- reaction SiC* → C* + Si* on Si-terminated PtSi(011) (axes b < a < c): optB88-vdW//rev-vdW-DF2 (remark: not checked against measurements) reaction energy at infinite separation of the adsorbed species 0.89 eV
- SiI on Si-terminated NiSi$_{2}$(111): r²SCAN+rVV10//rev-vdW-DF2 (remark: the same calculation in rev-vdW-DF2 missed its lab check) formation energy referenced to gas-phase SiH$_{4}$, HI and H$_{2}$ -1.04 eV
- pristine Cu(111), reaction RuO4 → RuO3* + O* at a full inhibitor layer of benzenethiol (bound by PhSH → C6H5S* + ½ H2; 5.4 per nm²), less one molecule per cell,, lateral cell area 1.48 nm², under 10 Pa of gas: transition-state theory on optB88-vdW//r²SCAN+rVV10 (remark: not checked against measurements; from a constrained structure, not a true saddle; the adsorbed precursor is ionized, so this holds only at about one per cell; the inhibitors move aside, over an unknown barrier; the top may be a constrained point on the way into the layer; with estimated vibrations) decadic logarithm of the rate coefficient in s⁻¹ for reaction out of the adsorbed state at 250 °C 1.9
- Hf$_{0.5}$Zr$_{0.5}$O$_{2}$ with the monoclinic P21/c structure, Be acceptors on 3.12% of the cation sublattice, O-site vacancies (1.56%) providing charge compensation, epitaxial constraint: polar phase (111), biaxial strain -2%, orientation of lowest energy for this phase, 1 SQS, Zr$_{16}$Hf$_{15}$BeO$_{63}$: DFT-PBEsol (remark: not checked against measurements; the monoclinic phase is strongly distorted) pseudocubic short-axis length 5.059 angstrom, intermediate edge length of the pseudocubic cell 5.129 angstrom, largest pseudocubic lattice parameter 5.316 angstrom
- Fe–Te pair (neutral atoms, isolated), positive sign corresponds to δ+ on Te, lowest electronic state obtained: scalar-relativistic r²SCAN dipole moment at a separation of 1.3 Å -0.07 D, dipole moment at a separation of 1.4 Å -0.58 D, dipole moment at a separation of 1.5 Å -1.22 D, dipole moment at a separation of 1.6 Å -2.00 D, dipole moment at a separation of 1.8 Å -2.68 D, dipole moment at a separation of 2 Å -3.39 D
- the reaction MoCl4* + Zn* → MoCl3* + ZnCl* on Mo(110) precovered with 14.3 Zn per nm², 1.12 nm² cell: harmonic transition-state theory on RPBE//rev-vdW-DF2 (remark: may be too fast, as any rise to the separated fragments isn't counted) log10 of the forward rate constant in s⁻¹ at 200 °C, per site at unit coverages 7.0, log10 of the forward rate constant in s⁻¹ at 300 °C, per site at unit coverages 8.1, log10 of the forward rate constant in s⁻¹ at 400 °C, per site at unit coverages 8.9
- gas-phase reaction CoCp(C4H6) → CoCp + butadiene, C4H6: butadiene: CCSD(T)//PBE0-D3(BJ) (remark: not checked against measurements; a large T1 diagnostic; the program warned about an electronic state) enthalpy of bond dissociation at 298 K 321.5 kJ mol⁻¹
- adsorbed NO on bare W(110), intact molecule, surface coverage 0.88 nm^-2: RPBE (remark: the same calculation in r2SCAN+rVV10 missed its lab check; at best metastable, as a reacted form is lower in r2SCAN+rVV10) energy of adsorption, negative when adsorption is favorable -3.07 eV